First-principles data

Calculations on cubic Sc4C3 (I-43d, no. 220) with DFT (r2SCAN) yield a phononic thermal conductivity κph parallel to the crystallographic a axis at 300 K from the BTE at the r2SCAN level of 10.55 W/mK, a r2SCAN lattice thermal conductivity κL in the b direction at 300 K from the phonon Boltzmann equation of 10.55 W/mK, a r2SCAN BTE lattice thermal conductivity along c at 300 K of 10.55 W/mK, a r2SCAN BTE mean free path Λ50 at 50% thermal conductivity accumulation at 300 K of 19.4 nm, a four-phonon scattering rate of heat-carrying phonons normalized to their total rate at 300 K (Boltzmann equation, r2SCAN functional) of 12.0 % and a highest principal lattice thermal conductivity (LTC) at 300 K from an r2SCAN phonon BTE calculation of 10.55 W/mK.